formula  symmetry  case  theory  work function [eV]
(100) tetragonal Ti2CO2 surface  I-4m2  t_film = 4.9 Å  DFT (LDA)  4.7
(001) monoclinic Ni3Al4 surface  C2/m  t_film = 9.1 Å  DFT-PBE  4.4